Simulation summary

Task: estimate the PBEsol result for the (10-10) surface plane of hcp palladium (7.1 Å film).
Answer: average nearest-neighbor distance 2.657 Å, z_max − z_min of the slab's atomic positions 4.644 Å and shortest interatomic distance 2.657 Å

Task: estimate the PBE result for neutral V_Si (next to 3 Nb, 4 Sc and 2 Si) in scandium niobium silicide ScNbSi2 (Pmc21, orthorhombic) (32-atom cell).
Answer: mean radial shift ⟨Δr⟩ of the defect's first neighbours (negative if inward) -0.030 Å and largest atomic shift in the host crystal 0.155 Å

Q: What does PBE give for a neutral Nb vacancy in full-Heusler NbFe2Al (Fm-3m) (32-atom cell, from the pure elements)?
A: The formation energy is 4.47 eV.

Q: What does PBE+D3(BJ) give for neutral V_Ba in rock-salt barium oxide (Fm-3m, cubic) (32-atom cell, Ba-rich) (remark: doubtful: it includes the strain energy of another functional's geometry)?
A: The formation energy is 7.12 eV.